We ran DD-RSH-CAM on a molybdenum interstitial (Mo_{i}) in AlAs4In3 in P-43m (chemically ordered alloy) and found that its distance from the Mo atom to its nearest neighbour, Al (charge +3) is 2.78 Å and its distance from the Mo atom to its nearest neighbour, Al (charge +2) is 2.61 Å. When a molybdenum interstitial (Mo_{i}) in zinc blende aluminium phosphide in F-43m is calculated with r2SCAN meta-GGA, the distance from the Mo atom to its nearest neighbour, Al (charge +3) is 2.60 Å, the distance from the Mo atom to its nearest neighbour, Al (charge +2) is 2.52 Å, the distance from the Mo atom to its nearest neighbour, Al (charge +1) is 2.49 Å and the distance from the Mo atom to its nearest neighbour, Al (charge 0) is 2.47 Å.